Crystal; Case; Theory; Remark; Result
α-cristobalite SiO2(101) with 4.9 single silanols per nm²; "reaction Ga-O-H* + ZnEt2 → Ga-O-ZnEt* + C2H6 (next cycle's ligand exchange; following O-H* + GaMe3 → O-GaMe2* + CH4 and then O-GaMe2* + H2O → O-GaMe(OH)* + CH4 and then O-GaMe(OH)* + H2O → O-Ga(OH)2* + CH4; the grafted Ga is bonded to one O and one OH of the surface), 1.63 nm² cell"; transition-state theory on rev-vdW-DF2//r2SCAN+rVV10; "r2SCAN+rVV10 missed its lab check on barriers; the starting surface has a lower form"; "base-10 logarithm of the forward reaction rate constant (s⁻¹) from the adsorbed complex at 300 °C 6.6; base-10 logarithm of the forward reaction rate constant (s⁻¹) from the adsorbed complex at 400 °C 7.5"
clean Si(001)-(2×1); reaction GeH3CH3(g) → GeH2CH3* + H* (dissociative adsorption) at neighbouring atoms of two dimers in one row (bare Si and bare Si), surface supercell of 2.36 nm²; transition-state theory on rev-vdW-DF2//r2SCAN+rVV10; r2SCAN+rVV10 missed its lab check on barriers; "log10 of the surface reaction rate constant in s⁻¹, starting from the adsorbed state, at 400 °C 9.5; log10 of the surface reaction rate constant in s⁻¹, starting from the adsorbed state, at 600 °C 10.2"
uncovered β-Si₃N₄(0001); "reaction WF5* → WF4* + F* (further dissociation; following WF6 → WF5* + F*; the grafted W is bonded to three N of the surface), surface supercell of 1.50 nm²"; transition-state theory on RPBE//r2SCAN+rVV10; "not checked against measurements; the starting surface has a lower form"; "log10 k (k in s⁻¹) at 100 °C 3.5; log10 k (k in s⁻¹) at 200 °C 5.4; log10 k (k in s⁻¹) at 300 °C 6.7; log10 k (k in s⁻¹) at 400 °C 7.6"